{"formula": "hexagonal InN", "sg": "P6₃mc, #186", "case": "wurtzite structure, in shear on (0001) along [1-100], other stresses relaxed", "xc": "r2SCAN", "shear-induced dilatation at 21% shear strain [%]": -1.6, "shear-induced dilatation at 24.5% shear strain [%]": -2.3, "shear-induced dilatation at 28% shear strain [%]": -3.1, "shear-induced dilatation at 31.5% shear strain [%]": -4.0, "shear-induced dilatation at 33.5% shear strain [%]": -4.5, "shear-induced dilatation at 35% shear strain [%]": -5.0}
{"formula": "cubic CoSi", "sg": "P2₁3, #198", "case": "B20 structure, in tension along [111], other stresses relaxed", "xc": "r2SCAN", "volume change at 15% tensile strain [%]": 7.1, "volume change at 17.5% tensile strain [%]": 8.2, "volume change at 20% tensile strain [%]": 9.4, "volume change at 22.5% tensile strain [%]": 10.5, "volume change at 25% tensile strain [%]": 11.6, "volume change at 27.5% tensile strain [%]": 12.7}
{"formula": "hexagonal Si₂V", "sg": "P6₂22, #180", "case": "C40 structure, in tension along [0001], other stresses relaxed", "xc": "r2SCAN", "remark": "run without spin, though a magnetic state lies lower at the highest stress", "volume change at 15% tensile strain [%]": 10.7, "volume change at 17.5% tensile strain [%]": 12.6, "volume change at 20% tensile strain [%]": 14.3, "volume change at 22.5% tensile strain [%]": 16.1, "volume change at 25% tensile strain [%]": 17.8}
{"formula": "tetragonal Al₂Cu", "sg": "I4/mcm, #140", "case": "C16 structure, in tension along [001], other stresses relaxed", "xc": "r2SCAN", "volume change at 1% tensile strain [%]": 0.5, "volume change at 2.5% tensile strain [%]": 1.3, "volume change at 5% tensile strain [%]": 2.5, "volume change at 5.6% tensile strain [%]": 2.7, "volume change at 6.2% tensile strain [%]": 2.9, "volume change at 6.9% tensile strain [%]": 2.9}
{"formula": "Ru", "sg": "P6₃/mmc, #194", "case": "ordered alloy with Cr on 1 of 16 Ru sites, neutral Ru15Cr cell of symmetry P-6m2, in tension along [0001], other stresses relaxed", "xc": "r2SCAN", "volume change at 15% tensile strain [%]": 9.5}
{"formula": "AlN", "sg": "P6₃mc, #186", "case": "ordered alloy with C on 1 of 8 Al sites, wurtzite structure, neutral Al7CN8 cell of symmetry Cm, in tension along [0001], other stresses relaxed", "xc": "r2SCAN", "remark": "the cell distorts with no load, and only one orientation of that was followed", "volume change at 12.8% tensile strain [%]": 8.7, "volume change at 13.1% tensile strain [%]": 8.9, "volume change at 13.4% tensile strain [%]": 9.2, "volume change at 13.8% tensile strain [%]": 9.6}